Computed values

According to PBEsol ΔSCF on r2SCAN+rVV10 geometries, a surface Ta atom (bonded to 5 N, and to F of the adsorbate; 0.5 Å below the adsorbate-free surface's top heavy atom) beside reacted HF (split into F (on Ta) and H (on Ta)) on bare cubic TaN(100), distorted (coverage 0.65 per nm²) (remark: its lab check passed, but had no case like this; the thin slab distorts; the surface is metastable, as it has a lower form; the slab is probably too thin, so it may be 0.4 eV off; other products may be lower) has a core-level Ta 4f7/2 binding-energy shift (relative to the substrate's own line) of 0.22 eV.